{"compound": "silicon(IV) oxide", "space_group": "C222_1, orthorhombic", "system": "(001) plane strained biaxially by +2%", "method": "PBEsol", "energy relative to the unstrained structure [meV atom⁻¹]": 2.415, "mean in-plane stress σ_∥ (positive = tensile) [GPa]": 1.360}